wurtzite aluminum nitride, aluminum-site platinum, sublattice concentration 1/36; r²SCAN; unit cell dimension a: 3.115 angstrom; cell length c: 5.005 angstrom; average nearest-neighbor distance at the 4-coordinate dopant site: 2.103 angstrom; relative variation of the volume per atom: 1.053 %